When copper substituting for zinc (site 1 of 6) in GaZn3AgS5 [P1, triclinic] (1 out of 12) is calculated with DFT-r2SCAN, the cell length a is 6.338 Å, the lattice parameter b is 6.665 Å, the unit cell dimension c is 10.15 Å, the average of the 4 shortest interatomic distances from the doping site is 2.296 Å and the relative change in mean atomic volume is -0.644 %.
We ran DFT-r2SCAN on B substituting for C (site 2 of 4) in Ta5Nb2C7 [R-3m] (14.3% B) and found that its cell length a is 3.171 Å, its unit cell dimension c is 54.41 Å, its average of the 6 shortest interatomic distances from the doping site is 2.269 Å and its relative change in mean atomic volume is 1.194 %.
When silver substituting for platinum in Pt2MoW [P4/mmm, tetragonal] (1 out of 16) is calculated with DFT-r2SCAN, the cell length a is 3.841 Å, the unit cell dimension c is 4.138 Å, the average of the 12 shortest interatomic distances from the doping site is 2.807 Å and the relative change in mean atomic volume is 0.325 %.
We ran DFT-r2SCAN on tin substituting for germanium (9-fold site) in Ni6ScGe4 [P-6m2, hexagonal] (1 out of 12) and found that its cell length a is 6.791 Å, its unit cell dimension c is 3.666 Å, its average of the 9 shortest interatomic distances from the doping site is 2.502 Å and its relative change in mean atomic volume is 2.037 %.
When Pd4Yb3 [R-3, rhombohedral] is calculated with DFT-r2SCAN, the cell length a is 13.02 Å and the unit cell dimension c is 5.720 Å.
When sodium substituting for calcium in CaB2C2 [I4/mcm, tetragonal] (1 out of 8) is calculated with DFT-r2SCAN, the cell length a is 5.346 Å, the unit cell dimension c is 7.369 Å, the average of the 16 shortest interatomic distances from the doping site is 2.763 Å and the relative change in mean atomic volume is -0.287 %.
We ran DFT-r2SCAN on Zr4NiZn3 [P4/mmm] and found that its cell length a is 3.286 Å, its unit cell dimension c is 13.21 Å, its density is 7.219 g/cm³, its ⟨dNN⟩ is 2.838 Å and its shortest interatomic distance is 2.788 Å.
We ran DFT-r2SCAN on Ga5CoSr [P4/mmm, tetragonal] and found that its cell length a is 4.291 Å and its unit cell dimension c is 7.008 Å.